DFT results

We ran HSE06 on ordered CoGa0.75Al0.25 in R-3m (under an applied pressure of 4.5 GPa) and found that its computed band gap is 0.0 eV. When NaScAsH in P63mc (on the lattice of NaAlAsH) is calculated with DD-RSH-CAM, the computed band gap is 2.8 eV.